## Zn2Be2Te3S (space group Pm)
DFT (PBEsol) results
hole effective mass (harmonic mean over directions): 0.398 m_e
Voigt–Reuss–Hill shear modulus: 33.28 GPa
Hill Young's modulus E_H: 84.06 GPa
maximum zone-centre vibrational frequency of the computational cell: 531.0 cm^-1
E_mix (ref. BeZnTe2 and BeZnS2, both Pmn21): 53.42 meV atom⁻¹
polycrystalline Poisson's ratio ν (Hill average): 0.263

## K2RbP (space group Fm-3m)
DFT-LDA results
remark: doubtful
hole effective mass (harmonic mean over directions): 0.979 m_e

## HgCdBe2Te4 (space group I-4)
DFT (r2SCAN) results
hole effective mass (harmonic mean over directions): 0.325 m_e

## Al3AgP2Se2 (space group P-4m2)
DFT (PBEsol) results
remark: doubtful
hole effective mass (harmonic mean over directions): 0.467 m_e

## BaSrCa2O2Se2 (space group P3m1)
DFT-LDA results
hole effective mass (harmonic mean over directions): 1.215 m_e

## SnPtS3Se (space group Cm)
rVV10 results
hole effective mass (harmonic mean over directions): 0.442 m_e
Voigt–Reuss–Hill shear modulus: 22.64 GPa
Hill Young's modulus E_H: 57.07 GPa
polycrystalline Poisson's ratio ν (Hill average): 0.261

## Zn4Cd4S5Se3 (space group P3m1)
DFT-LDA results
hole effective mass (harmonic mean over directions): 0.266 m_e

## VIrGe (space group F-43m)
LDA (VWN) results
remark: doubtful: the gap is so narrow that the bands may be inverted
hole effective mass (harmonic mean over directions): 0.875 m_e

## ZnSn2PbS4 (space group Cm)
PBEsol+U results
hole effective mass (harmonic mean over directions): 0.646 m_e

## La2B2O4SeS (space group Cm)
DFT (PBEsol) results
remark: doubtful
hole effective mass (harmonic mean over directions): 0.524 m_e

## Ga7NAs6 (space group I-4m2)
DFT (r2SCAN) results
hole effective mass (harmonic mean over directions): 0.109 m_e

## ordered Ga0.4Al0.6N (space group R3m)
TPSS results
hole effective mass (harmonic mean over directions): 0.614 m_e

## AlAuSe2 (space group R-3m)
MS-PBEl results
hole effective mass (harmonic mean over directions): 0.523 m_e

## In2BaTe3Se (space group C2)
r2SCAN+SOC results
hole effective mass (harmonic mean over directions): 0.531 m_e
E_mix (ref. BaIn2Te4 and BaIn2Se4, both I422): 11.40 meV atom⁻¹

## As2OSeS (space group P1)
rMGGAC results
hole effective mass (harmonic mean over directions): 0.482 m_e

## BiTl2YSe4 (space group P2/m)
DFT (r2SCAN) results
hole effective mass (harmonic mean over directions): 0.358 m_e
maximum zone-centre vibrational frequency of the computational cell: 179.1 cm^-1

## digallium pentatelluride (space group Cmc21)
HSE06+D3(BJ) results
remark: doubtful
hole effective mass (harmonic mean over directions): 0.400 m_e

## GaCaSrSbO6 (space group I-4)
r2SCAN+D3(BJ) results
remark: doubtful
hole effective mass (harmonic mean over directions): 1.447 m_e

## Rb2AuAs (space group Cmcm)
r2SCAN+rVV10 results
hole effective mass (harmonic mean over directions): 1.445 m_e

## Cs2LaBiTe4 (space group P2/m)
r2SCAN+D4 results
hole effective mass (harmonic mean over directions): 0.623 m_e

## K2Cs2OAt2 (space group I4/mmm)
DFT (r2SCAN) results
remark: doubtful
hole effective mass (harmonic mean over directions): 2.953 m_e

## Mg2CaNAs (space group P4/mmm)
MS2 results
remark: doubtful: the gap is so narrow that the bands may be inverted
hole effective mass (harmonic mean over directions): 0.067 m_e

## PbSiS2Se2 (space group C2)
WC results
hole effective mass (harmonic mean over directions): 0.545 m_e

## AgAuIn2Te4 (space group Fmm2)
DFT (PBEsol) results
hole effective mass (harmonic mean over directions): 0.512 m_e
Voigt–Reuss–Hill shear modulus: 5.95 GPa
Hill Young's modulus E_H: 16.01 GPa
maximum zone-centre vibrational frequency of the computational cell: 204.7 cm^-1
E_mix (ref. AuInTe2 and AgInTe2, both I-42m): -2.879 meV atom⁻¹
polycrystalline Poisson's ratio ν (Hill average): 0.346

## Sr4As2HBr (space group R-3m)
MS1 results
hole effective mass (harmonic mean over directions): 0.911 m_e

## TlNa2KBr3Cl (space group Pm)
DFT (r2SCAN) results
hole effective mass (harmonic mean over directions): 1.530 m_e
maximum zone-centre vibrational frequency of the computational cell: 173.1 cm^-1
E_mix (ref. KNa2TlCl4 and KNa2TlBr4, both P2/m): 4.082 meV atom⁻¹

## AgCuBeGeS4 (space group I-4)
r2SCAN+SOC results
hole effective mass (harmonic mean over directions): 0.495 m_e

## CdCuAgGeS4 (space group I-4)
DFT (r2SCAN) results
hole effective mass (harmonic mean over directions): 0.372 m_e

## Zn3Mg3Se5Te (space group P3m1)
vdW-DF3-opt1 results
hole effective mass (harmonic mean over directions): 0.308 m_e

## lithium phosphate (space group I-42m)
hybrid DFT (HSE06) results
remark: doubtful
hole effective mass (harmonic mean over directions): 7.410 m_e

## Mg2HgS2Se (space group R3m)
DFT-LDA results
hole effective mass (harmonic mean over directions): 0.219 m_e

## NaSrTlCl6 (space group P312)
mTASK results
remark: doubtful
hole effective mass (harmonic mean over directions): 2.517 m_e